orthorhombic ZnYCsTe3 (No. 63); r²SCAN+rVV10; one-dimensional rms displacement of Cs atoms at 0 K 0.051 Å; one-dimensional rms displacement of Y atoms at 0 K 0.044 Å; one-dimensional rms displacement of Zn atoms at 0 K 0.052 Å; one-dimensional rms displacement of Te atoms at 0 K 0.041 Å